First-principles data

Al6SO2Se6 in Imm2 / DFT-HSE06 / V/N 23.8 Å^3/atom
Cd2SSe in I41/amd / DFT-PBEsol / mean density of states in a window of roughly ±0.2 eV centred on E$_{F}$ 0.231 states/eV per atom
Zr2SnPtSe8 in P3m1, neutral O interstitial, 36-atom cell, from the pure elements / r2SCAN+D3(BJ) / energy of formation -1.66 eV
La$_{5}$ScZn$_{4}$ intermetallic, (110) surface slab, roughly 8 Å in thickness, outermost Zn sites occupied by Cd / DFT-HSE06 / mean density of states in a window of roughly ±0.2 eV centred on E$_{F}$ 0.747 states/eV per atom
BaAu$_{2}$ intermetallic in I4$_{1}$/amd, no. 141, (110) surface plane, t$_{film}$ = 6.3 Å / DFT-HSE06 / electron work function 2.84 eV
Y$_{2}$Ni$_{4}$GeAs$_{3}$ in P-4m2, no. 115 / MS-PBEl (remark: doubtful: it includes the strain energy of another functional's geometry) / formation energy per atom -0.85 eV atom⁻¹
FeCo7 in P-6m2 / EAM (force field) / lowest ω$_{opt}$(Γ) (< 0 if imaginary) 50.31 1/cm
tungsten molybdenum carbide WMoC in P-3m1, no. 164, (10-10) surface plane, t$_{film}$ = 10.5 Å / DFT-HSE06 (remark: doubtful: it includes the strain energy of another functional's geometry) / surface energy per unit area 3.34 J m-2
cesium molybdenum oxide CsMoO$_{3}$ in P2$_{1}$/m, no. 11 / DFT-r2SCAN / shortest nearest-neighbor distance 1.737 Å
CrRh$_{4}$ intermetallic in I4/m, no. 87, (110) surface plane, t$_{film}$ = 4.2 Å / DFT-r2SCAN / net magnetization 0.40 μB/atom
YRh$_{2}$Sn intermetallic in P6$_{3}$/mmc, no. 194, (10-10) surface plane, t$_{film}$ = 3.8 Å / DFT-r2SCAN / electron work function 3.45 eV
RuCoNiCu$_{2}$Al$_{5}$ in Amm2, no. 38 / HSE12s / net magnetization 0.11 μB/atom
sodium calcium tantalum oxide Na$_{3}$Ca$_{2}$TaO$_{6}$ in Fddd, no. 70 / SevenNet-l3i5+D3(BJ) (machine-learned potential) / formation energy per atom -2.63 eV atom⁻¹
TaMn$_{2}$Ga intermetallic in P4/mmm, no. 123 / GAM / mean density of states in a window of roughly ±0.4 eV centred on E$_{F}$ 0.820 states/eV per atom / spin polarization ratio near the Fermi energy 5.44 % / max. atomic spin moment m$_{s}$ 2.297 μ_B
barium uranium manganese oxide Ba$_{2}$UMnO$_{6}$ in Fm-3m, no. 225, neutral uranium on the manganese site, 40-atom supercell / ωB97X / calculated E$_{LUMO}$ − E$_{HOMO}$ 6.056 eV / net spin magnetization integrated over the cell 19 μ_B / max. atomic spin moment m$_{s}$ 4.506 μ_B
MgCdSSe in Pm, no. 6, bromine incorporated on the sulfur sublattice (next to 3 Cd and 1 Mg), 1/8 substitution / DFT (LDA) (remark: doubtful: it includes the strain energy of another functional's geometry) / ΔE$_{sub}$ 0.79 eV
MgIrZn$_{2}$ intermetallic in I4/mmm, no. 139, platinum incorporated on the iridium sublattice, 1/9 substitution / DFT-HSE06 / ΔE$_{sub}$ -1.07 eV
InAl4P2As3 in Imm2, (100) surface, 4.0 Å film / DFT-PBEsol / surface energy per unit area 0.66 J m-2
Zr$_{10}$Mo$_{10}$BC$_{14}$ in P1, no. 1 / DFT-r2SCAN / mean density of states in a window of roughly ±0.4 eV centred on E$_{F}$ 0.436 states/eV per atom
gadolinium nickel oxide GdNiO$_{3}$ in Pnma, no. 62, (100) surface plane, t$_{film}$ = 10.9 Å / HISS / net magnetization 1.60 μB/atom
UNi$_{4}$In intermetallic in F-43m, no. 216, germanium incorporated on the indium sublattice, 1/4 substitution / OFR2 (remark: doubtful: it includes the strain energy of another functional's geometry) / ΔE$_{sub}$ -0.31 eV
hafnium zirconium oxide HfZr$_{3}$O$_{8}$ in P-4m2, no. 115, yttrium incorporated on the zirconium sublattice (site 1 of 2), dopant: Y, 16.7% / DFT-PBEsol / net spin magnetization integrated over the cell 0.978 μ_B / max. atomic spin moment m$_{s}$ 0.097 μ_B
PdNi$_{4}$Cu$_{3}$ intermetallic in P2/c, no. 13 / r2SCAN+rVV10 / mean density of states in a window of roughly ±0.4 eV centred on E$_{F}$ 0.868 states/eV per atom / spin polarization ratio near the Fermi energy -62.60 % / max. atomic spin moment m$_{s}$ 0.722 μ_B
manganese bismuth oxide MnBiO$_{4}$ in Cmmm, no. 65, (010) surface plane, t$_{film}$ = 10.1 Å / r2SCAN+rVV10 / net magnetization 0.44 μB/atom